Computed values

Calculations on the (110) surface of In3NP2 [Cmc21] (11.5 Å film) with MACE-MPA-0 (machine-learned potential) yield a specific surface energy of 0.51 J/m^2.
Calculations on AgCoRu<sub>2</sub> [No. 156] with MACE-MPA-0 (machine-learned potential) yield a Voigt–Reuss–Hill shear modulus of 88.36 GPa, a VRH Young's modulus of 229.1 GPa, a single-crystal elastic constant C11 of 383.8 GPa, a single-crystal elastic constant C12 of 142.7 GPa, a single-crystal elastic constant C13 of 95.34 GPa and a single-crystal elastic constant C33 of 282.5 GPa.
With r²SCAN, we obtain for Ru7IrSi8 [Fmmm] a lattice parameter along the a axis of 5.843 Å, a unit-cell parameter b of 8.258 Å and a cell parameter along the c axis of 16.55 Å.
With optB88-vdW, we obtain for the (010) surface of IrSnTe4 [C2/m] (6.1 Å film) a D(E) averaged from about 0.2 eV below to about 0.2 eV above E<sub>F</sub> of 0.527 states/eV per atom.
With vdW-DF2, we obtain for a neutral interstitial H atom in Al<sub>2</sub>ZnPtY [No. 107] (25 atoms per supercell) a D(E) averaged from about 0.4 eV below to about 0.4 eV above E<sub>F</sub> of 0.474 states/eV per atom.
With GGA-PBEsol, we obtain for a (101)-oriented surface of RhLaAsF [No. 129] (7.3 Å thick layer) a CBM depth below vacuum of 2.64 eV.
With r²SCAN, we obtain for a (100)-oriented surface of Au<sub>7</sub>InGe<sub>2</sub> [No. 139] (6.5 Å thick layer) (remark: doubtful: the cell's symmetry or starting geometry may have kept it from a lower structure) a specific surface energy of 0.70 J/m^2.
Calculations on Ti at the vanadium position in VLiRb<sub>2</sub>S<sub>4</sub> [No. 70] (1 of 4 replaced) with HLE17 (remark: doubtful) yield a total spin moment m<sub>s</sub> of the cell of 1 Bohr magnetons.
Calculations on Zr at the Ti position in L12 Pt<sub>3</sub>Ti [No. 221] (1 of 8 replaced) with GGA-PBEsol yield a ΔE<sub>sub</sub> of -0.57 eV.
With EAM (force field), we obtain for NiCu<sub>3</sub>Au<sub>5</sub> [No. 42] a transverse acoustic velocity v<sub>T</sub> in polycrystalline form of 1.490 km/s and a Debye temperature derived from elastic moduli of 204.5 K.
With r2SCAN+D3(BJ), we obtain for In at the Zr position in ZrGe<sub>2</sub>N<sub>4</sub> [No. 9] (dopant: In, 16.7%) a total spin moment m<sub>s</sub> of the cell of 1 Bohr magnetons and a maximum spin magnetic moment on a single atom of 0.541 Bohr magnetons.
Calculations on MgSiO<sub>3</sub> post-perovskite [No. 63] with TASK yield a calculated largest spacing between adjacent energy levels near the Fermi level of 7.603 eV and a calculated gap between the highest occupied and lowest unoccupied levels of 7.603 eV. As measured, MgSiO3 (enstatite, Pbca) has a band gap of 8.8 eV (300 K, normal-incidence specular reflectance).
With r²SCAN, we obtain for a (100)-oriented surface of GaFrP [No. 71] (5.8 Å thick layer) a D(E) averaged from about 0.2 eV below to about 0.2 eV above E<sub>F</sub> of 0.540 states/eV per atom.
Calculations on a sheet of Au2BrI [P42cm] (4 layers) with rVV10 (remark: doubtful) yield a valence band maximum below the vacuum level of 3.69 eV.
Calculations on the (11-20) surface of KLiHgF6 [P312] (5.4 Å film) with HSE yield a calculated band-gap energy of 1.49 eV.
Calculations on a neutral Cd vacancy in CdHg2STe2 [C2] (24-atom cell) with r²SCAN yield an avg. 1NN radial relaxation around the defect (+ outward, − inward) of -0.197 Å and a displacement d<sub>max</sub> of the most displaced host atom of 0.557 Å.